{"formula": "Cr adatom on Nb(110)", "xc": "r2SCAN+rVV10", "distance to the nearest Nb atom (at the easiest hop's saddle) [Å]": 2.66, "height above the clean surface's outermost atom (at the easiest hop's saddle) [Å]": 2.14, "Bader charge (at the easiest hop's saddle) [e]": 0.03, "magnitude of its Hirshfeld spin moment (at the easiest hop's saddle) [μB]": 4.29}